Task: estimate the band alignment (HSE06, as a correction to r2SCAN) result for the (100) surface of Sr5LaAlHf3Ge2O18 in C2 (against: GaN) (remark: about 1.2 eV less on a face of like energy).
Answer: HSE06 hole injection barrier from GaN 1.04 eV and minimum carrier injection barrier from GaN at the lowest-energy surface in HSE06 1.04 eV